Calculated properties

trigonal BiCaF₆Li (P3̄1c) / r2SCAN shifted to the HSE06 gap / photon energy hν at the 1 per micron onset of direct absorption 6.64 eV / computed absorption edge offset above Eg 0.02 eV / photon energy hν at the 10 per micron onset of direct absorption 6.86 eV / absorption coefficient at 589 nm from direct transitions 0.00 per μm / theoretical maximum power conversion efficiency of a 0.5 μm thick solar cell from direct absorption 0.0 %